First-principles data

[r²SCAN, for the best-conducting or the mean polarisation] Ti2O2N (Immm, orthorhombic): photon energy at which the interband ε_2 reaches 1 for the best-conducting or the mean polarization = 0.79 eV, lowest plasmon energy ħω_p (highest-conductivity or averaged polarization) = 1.87 eV
[r²SCAN, for the best-conducting or the mean polarisation] Y2NS (R-3m, rhombohedral): photon energy at which the interband ε_2 reaches 1 for the best-conducting or the mean polarization = 0.60 eV, lowest plasmon energy ħω_p (highest-conductivity or averaged polarization) = 2.33 eV
[r²SCAN, for the best-conducting or the mean polarisation] CsAu3 (R-3m): photon energy at which the interband ε_2 reaches 1 for the best-conducting or the mean polarization = 1.48 eV
[r²SCAN+rVV10, for the best-conducting or the mean polarisation] Ba6SrBi3F8 (P4mm, tetragonal): photon energy at which the interband ε_2 reaches 1 for the best-conducting or the mean polarization = 3.54 eV, lowest plasmon energy ħω_p (highest-conductivity or averaged polarization) = 2.15 eV